According to r2SCAN, Ca2TlGe2 [#127] has a formation enthalpy of -0.55 eV per atom. At the HSE06+D3 level, red mercuric iodide shows a formation enthalpy of -0.36 eV per atom. In experiments on it, the formation enthalpy is -105.4 kJ/mol (tetragonal, 298 K). At the HSE06 level, wurtzite indium nitride shows a formation enthalpy of 0.07 eV per atom. Experimentally, InN (P63mc) has a formation enthalpy of -4.8 kcal/mol, or -0.104 eV/atom (298 K). According to r2SCAN, Zr3TlC [#221] has a formation enthalpy of -0.53 eV per atom. At the r2SCAN+rVV10 level, Rh3TlBi2 [#191] shows a formation enthalpy of -0.08 eV per atom. According to r2SCAN, ThZrCo2Ge4 [#71] has a formation enthalpy of -0.62 eV per atom. At the optB86b-vdW level, (HF)4(NF3) [#1] shows a formation enthalpy of -1.25 eV per atom. According to r2SCAN+rVV10, ThZrCl8 [C2] has a formation enthalpy of -2.30 eV per atom. According to optB86b-vdW, Ge2As2Se5 [#164] has a formation enthalpy of -0.17 eV per atom. At the r2SCAN level, CuAl3As2Se2 [P-4m2] shows a formation enthalpy of -0.68 eV per atom. At the r2SCAN level, CoAs2O6 [#162] shows a formation enthalpy of -1.31 eV per atom. At the r2SCAN+rVV10 level, SbO(AsO4) [#19] shows a formation enthalpy of -1.43 eV per atom. According to r2SCAN, ThRuTe [#216] has a formation enthalpy of -0.84 eV per atom. According to r2SCAN, YbSiF6 [#148] has a formation enthalpy of -3.67 eV per atom. According to r2SCAN, Li4ZnAl3 [P-4m2] has a formation enthalpy of -0.23 eV per atom. According to r2SCAN+rVV10, Cd3I4Cl2 [#59] has a formation enthalpy of -0.92 eV per atom. At the PBEsol level, Sc4Zr4Pt7Cu [#123] shows a formation enthalpy of -0.98 eV per atom. According to rev-vdW-DF2, LiAlP2Se6 [P312] has a formation enthalpy of -0.50 eV per atom. At the r2SCAN+D3 level, Be6CH4Cl12 [#217] shows a formation enthalpy of -1.35 eV per atom. At the r2SCAN level, LiPdAgSb [#216] shows a formation enthalpy of -0.39 eV per atom. According to r2SCAN, LiPdCu4 [#123] has a formation enthalpy of -0.13 eV per atom. According to r2SCAN+rVV10, Ca3IrCl3 [#221] has a formation enthalpy of -1.82 eV per atom. At the r2SCANh level, NaLi3H4 [#65] shows a formation enthalpy of -0.39 eV per atom. At the r2SCAN level, LaPdAs [#194] shows a formation enthalpy of -1.40 eV per atom.